Calculated properties

amorphous As2Se3, one Ar atom, at one cell's bottleneck, centred 2.2 Å from the nearest atom of the undisturbed glass, closest contact Ar to As 2.95 Å by r²SCAN+rVV10 (remark: not checked against measurements; a learned potential made the glass; the top is approximate, as no saddle converged) → ZPE-corrected minus uncorrected permeation barrier 0.02 eV